Computed values

crystal	symmetry	system	method	remark	result
SnCs2I4Cl2	C2/m	-	r2SCAN	-	calculated energy band gap 1.05 eV
FeF4	I41/amd	-	r2SCAN	-	rigidity modulus 39 GPa; elastic modulus (E) 97 GPa
W2Cr3O15	I-4	(101) surface plane, spin-restricted	r2SCAN	may be polar	surface energy σ 0.32 J/m²
IrBa3O6	I4/m	-	r2SCAN	the magnetic order is undecided	maximum local magnetic moment 1.16 μB; magnetisation μ0M 0.00 T; min(E_non-FM) − EFM -27 meV per magnetic atom
SrRbSb	P4/nmm	-	r²SCAN+rVV10	-	K0 17 GPa
Ga2Fe9Mg	P-3m1	-	r2SCAN	-	maximum local magnetic moment 2.66 μB; magnetisation μ0M 1.76 T; absolute spin polarisation at the Fermi level 49 %; min(E_non-FM) − EFM 130 meV per magnetic atom
ZrSi2S6	P21/c	-	r²SCAN+rVV10	-	enthalpy of formation -1.09 eV atom⁻¹
V4Mn5Mg7O16	P-4m2	-	r²SCAN+U	-	calculated energy band gap 1.26 eV
Ga7B3	C2/m	-	r2SCAN	-	crystallographic density Dx 5.19 g/cm^3; formation energy ΔEcp relative to the most competing phases 95 meV atom⁻¹; atomization energy per atom 3.75 eV atom⁻¹; D(EF) 0.17 per eV per atom
CdFe2Te4	I-4	-	r2SCAN	-	calculated energy band gap 0.51 eV
Ni3Fe3LiSiP3	P-6m2	-	r2SCAN	-	rigidity modulus 76 GPa; elastic modulus (E) 195 GPa
SnAl2ZnO5	Pca21	-	r²SCAN+rVV10	-	crystallographic density Dx 5.27 g/cm^3; formation energy ΔEcp relative to the most competing phases 92 meV atom⁻¹; atomization energy per atom 5.51 eV atom⁻¹
Fe2ThSiC	Cmcm	-	r2SCAN	-	K0 145 GPa
Mn9Cu3Ga4	P4/mmm	(110) surface	r2SCAN	-	surface energy σ 1.35 J/m²
MoS3	Pc	-	r²SCAN+rVV10	-	atomic volume 19.9 Å3/atom
CaSmAlTiO6	Pc	(112) surface	r2SCAN	-	surface energy σ 1.48 J/m²